| formula | symmetry | method | enthalpy of formation [eV/atom] |
|---|---|---|---|
| Sc₁₆OsW₁₅N₄₈ | P1 | r2SCAN | -1.06 |